optB88-vdW gives NbSn$_4$S$_6$Se$_4$ [P3m1, trigonal] an electronic DOS in a window of about ±0.4 eV centered on the Fermi energy of 0.186 states/eV per atom.